Calculated properties

According to r2SCAN on HSE06 geometries, As on Si's site next to vanadium (V, which isn't a vacancy) on Si's site in 4H-SiC (P63mc) (4H polytype, charge 0, spin 1, on the hexagonal site of Si and the quasi-cubic site of Si, about Cs symmetry, nucleus: Si with 4 C at 1.84 to 1.90 Å, 3.09 Å from the atom with the most spin, mean of 2 alike) (remark: the isotropic part lacks core polarization) has an isotropic ²⁹Si hyperfine coupling a of -17.8 MHz and an axial ²⁹Si hyperfine coupling b (A∥ = a + 2b) of -0.86 MHz. At the LAK on r2SCAN geometries level, an O atom (bonded to 3 Ga; 3.39 Å from the defect) at an O vacancy with one H 2.4 Å away (charge -1; as H on metal; the missing O was bonded to 4 Ga; the metals nearest to the vacant site are Ga at 1.2 Å, Ga at 1.5 Å, Ga at 3.2 Å, Ga at 3.4 Å and Ga at 3.4 Å) in glassy Ga2O3 (remark: such values missed their lab check; a learned potential made the glass; metals trap two of the electrons) shows a quadrupole coupling C_Q of ¹⁷O of 4.45 MHz. According to r2SCAN+rVV10, the etch step (*Ge)SiH(OH)2 + HCl(g) → *GeH + SiHCl(OH)2(g) (HCl breaking the last Si-Ge back bond) on H/Ge(111) at a coverage of one H on every top-layer Ge atom (1.25 nm² surface cell) has a zero-point correction to the activation barrier (from the adsorbed state) of -0.06 eV, a zero-point correction to the transition-state energy (relative to the separated reactants) of 0.01 eV, a zero-point correction to the adsorption energy before reaction of 0.06 eV and a zero-point correction to the reaction energy (from the separated reactants to the separated products) of 0.04 eV. According to ωB97M-V//ωB97X-D3(BJ), the reactant complex of the gas-phase ligand exchange RuH2Cl2 + SiH4 → RuH3Cl + SiH3Cl (triplet) (remark: not checked against measurements) has an enthalpy at 298 K relative to the separated reactants of -22.3 kJ/mol. According to HSE06, CH-substituted 1T-ZrSe2 single layer, CH on the Se sublattice, free-standing (remark: depends on the cell's size; a lower bound, as the guest's own compounds aren't counted; not checked against measurements) has a formation energy when neutral (Zr-rich, with C from graphite and H from H2 gas) of 0.95 eV and a formation energy when neutral (Se-rich, with C from graphite and H from H2 gas) of 3.30 eV. At the detailed balance with unit sticking on r2SCAN+rVV10//rev-vdW-DF2 level, Pt(111) with adsorbed PtF4 (remark: the same calculation in rev-vdW-DF2 missed its lab check on binding energies) shows a log10 of the desorption rate constant in s⁻¹ (200 °C) of -18.2, a log10 of the desorption rate constant in s⁻¹ (300 °C) of -12.2 and a log10 of the desorption rate constant in s⁻¹ (400 °C) of -7.9. According to r2SCAN with a full core hole, an O atom (of a hydroxyl; neighbours Zn at 1.93 Å (which has 5 O), In at 2.08 Å (6 O); H at 0.996 Å; 1.0 Å from the defect) at interstitial H (charge +1; as a hydroxyl; nearest metals In at 2.6 Å, In at 2.6 Å, Zn at 2.7 Å, In at 2.8 Å and In at 3.3 Å) in a-InGaZnO (In:Ga:Zn = 10:1:1) (spectral broadening 1 eV, measured ZnO peak used as the energy calibration standard) (remark: not checked against measurements; a learned potential made the glass) has a peak cross-section of the O K-edge absorption (1st of 3 peaks) of 0.83 Mb, a peak cross-section of the O K-edge absorption (2nd of 3 peaks) of 0.92 Mb and a peak cross-section of the O K-edge absorption (3rd of 3 peaks) of 0.86 Mb. According to RPBE ΔSCF on r2SCAN+rVV10 geometries, a surface Co atom (bonded to 9 Co, and to Al of the adsorbate; level with the adsorbate-free surface's top heavy atom) beside intact adsorbed AlMe2Cl on bare Co(0001) (coverage 1.19 per nm²) (remark: its lab check passed, but had no case like this; partly dissociated, with a bond stretched by over 18%; at best metastable, as a reacted form is lower; about the mean of a spin-split line) has a core-level Co 2p3/2 binding-energy shift (relative to the substrate's own line) of -0.11 eV. At the optB88-vdW//rev-vdW-DF2 level, the reaction Al(iPr-amd)I2* → Al(iPr-amd)I* + I* on Al/Cu-terminated θ-CuAl2(101) (iPr-amd: N,N'-diisopropylacetamidinate) (remark: the same calculation in rev-vdW-DF2 missed its lab check) shows an activation barrier from the adsorbed reactant of 0.07 eV and an energy of the transition state relative to the gas-phase reactant of -1.38 eV. At the PBEsol level, ruthenium diffusion along the Σ5 (210)[001] symmetric tilt grain boundary in fcc copper (remark: the same calculation in r2SCAN missed its lab check) shows an activation energy including any defect formation (along [001]) of 1.07 eV, an activation energy including any defect formation (along [1-20]) of 1.25 eV, an activation energy in the easiest direction minus the bulk's of -1.49 eV and an activation energy in the easiest direction minus the bulk's, plus the segregation energy of -1.56 eV. According to r2SCAN, an O atom (bonded to 4 Zn; 3.42 Å from the defect) at an O vacancy holding one H (charge -1; as H on metal; the missing O was bonded to 4 Zn; nearest metals Zn at 1.6 Å, Zn at 1.8 Å, Zn at 2.1 Å, Zn at 2.3 Å and Zn at 3.1 Å) in amorphous Ga-Zn-O with Ga:Zn = 1:5 (remark: such values missed their lab check; a learned potential made the glass; it may ionize in a larger cell; metals trap two of the electrons, and in HSE06 such forms are almost never as stable as charge +1) has a quadrupole coupling C_Q of ¹⁷O of 2.39 MHz and a field-gradient asymmetry η of 0.45. At the RPBE//r2SCAN+rVV10 level, the etch step *Ir + *OH + HF(g) → *Ir-F + H2O(g) (HF turning OH into H2O; once the site has reacted with 1 HF) on bare IrO2(110) (1.20 nm² cell) (remark: not checked against measurements; a better way to the gas may need less; a structure isn't fully relaxed; its electronic state is in doubt; other bonds change too) shows a desorption energy of the gaseous product of 1.53 eV. According to r2SCAN, tetragonal TiAl (P4/mmm, tetragonal) (L10, [001] uniaxial tension superposed on 2 GPa hydrostatic tension, other stresses relaxed, stress and strain zeroed at the hydrostatic state) (remark: past the first instability in r2SCAN) has a strain enthalpy (at 20% tensile strain) of 223.5 meV/atom, a strain enthalpy (at 22.5% tensile strain) of 277.5 meV/atom, a strain enthalpy (at 25% tensile strain) of 335.4 meV/atom, a strain enthalpy (at 27.5% tensile strain) of 396.5 meV/atom, a strain enthalpy (at 30% tensile strain) of 459.9 meV/atom and a strain enthalpy (at 32.5% tensile strain) of 524.9 meV/atom. According to r2SCAN, an In atom (bonded to 7 O; 3.25 Å from the defect) at interstitial H (charge +1; as a hydroxyl; nearest metals In at 2.6 Å, Ga at 2.6 Å, Ga at 2.7 Å, In at 2.9 Å and In at 2.9 Å) in amorphous In-Ga-O with In:Ga = 3:1 (remark: such values missed their lab check, which had only other elements; a learned potential made the glass; the sign means little, as η is near 1) has a quadrupole coupling C_Q of ¹¹⁵In of 73 MHz and a field-gradient asymmetry η of 0.92. According to ωB97X-D3(BJ), the reactant complex of the gas-phase protolysis RhF6 + HN(CH3)2 → Rh(N(CH3)2)F5 + HF (quartet) has an entropy at 298 K and 1 bar relative to the separated reactants of -119.9 J/(mol K), a total Hirshfeld charge on the first reactant's atoms of -0.68 e and a net spin population on the first reactant's atoms of 2.01. At the PBEsol level, Sr/Si co-substituted wurtzite GaN with cation-site fractions of 25% Sr and 25% Si (no applied stress, one SQS realization with cell contents Ga24Sr12Si12N48) (remark: not checked against measurements) shows a static permittivity perpendicular to c (at fixed strain) of 13.39 and a static permittivity along c (at fixed strain) of 15.74. According to HSE06, Os on Ge's site in rutile GeO2 (P42/mnm) (charge 0, spin 1, about D2h symmetry, nucleus: Ge with 6 O at 1.86 to 1.91 Å, 3.46 Å from the atom with the most spin, mean of 4 alike) (remark: the isotropic part lacks core polarization) has an isotropic ⁷³Ge hyperfine coupling a of -3.25 MHz and an axial ⁷³Ge hyperfine coupling b (A∥ = a + 2b) of -0.21 MHz. At the r2SCAN level, an O atom (bonded to 1 In, 1 Ga and 2 Zn at 1.86 to 2.44 Å) in amorphous In-Ga-Zn oxide (In:Ga:Zn = 3:2:1) (defect-free, quenched sample 7) (remark: such values missed their lab check; a learned potential made the glass) shows a quadrupole coupling C_Q of ¹⁷O of -1.63 MHz and a field-gradient asymmetry η of 0.16. According to r2SCAN+rVV10//rev-vdW-DF2, the reaction IrCl(CO)3* → IrCl(CO)2* + CO* on Si-terminated IrSi(011) (axes b < a < c) precovered with 19.1 Ir per nm² (surface cell area 1.57 nm²) (remark: the same calculation in rev-vdW-DF2 missed its lab check on clean surfaces' barriers; an adsorbed state may be short-lived; it may split as it lands; the top lies below the separated reactants or products) has an activation barrier from the adsorbed reactant of -0.01 eV. According to r2SCAN, a free-standing 0.59 nm diameter [100] nanowire of Nb3Al (Pm-3n) (8 atoms per repeat, as Al2Nb6, in a competing spin state with moments of up to 0.28 μB that sum to 0.26 μB) (remark: magnetic here, unlike the bulk, perhaps spuriously; functionals differ widely on its moments) has a relative energy per 8-atom cell (above its spin state with moments of up to 0.47 μB that sum to 0.91 μB) of -0.006 eV. According to r2SCAN on PBEsol geometries, randomly placed Co atoms on Ni sites in NiSi (Pnma) (12.0 per 100 lattice sites, or 24% of the Ni sites) has a density of states at the Fermi level of 0.26 states/(eV atom). At the HSE06 level, Pt_{Si}–S_{Si} in Si (q = 0, S = 1, approx. C3v) (remark: the ground state is unsure; sensitive to the k-mesh) shows a net spin on all the Pt atoms of 0.50 electrons, a net spin on all the S atoms of 0.05 electrons and a net spin on all the Si atoms of 1.46 electrons. At the RPBE//r2SCAN+rVV10 level, the reaction Pb* + 2 F* + 2 Si(CH3)3(OCH3)(g) → Pb vacancy + Pb(OCH3)2(g) + 2 SiF(CH3)3(g) at a top Pb atom (originally bonded to 7 F) on (111) crystal plane of beta-phase PbF2, as a surface (1.35 nm² surface cell) (remark: r2SCAN+rVV10 missed its lab check on which materials etch; may include a rearrangement of the surface; the vacancy's form may be peculiar to r2SCAN+rVV10) shows an overall reaction energy per atom removed of 2.81 eV. According to r2SCAN ΔSCF, B_{Si}–Cu_{i} in alpha-quartz SiO2 (P3221, trigonal) (charge 0, atom: O with 1 B at 1.52 Å, 1 Si at 1.62 Å and 1 Cu at 2.04 Å, 1.5 Å from the defect) (remark: such values missed their lab check) has a core-level O 1s binding-energy shift (relative to the perfect crystal) of -0.60 eV, an initial-state part of the O 1s shift (relative to the perfect crystal) of -0.21 eV and a final-state (screening) part of the O 1s shift (relative to the perfect crystal) of -0.39 eV.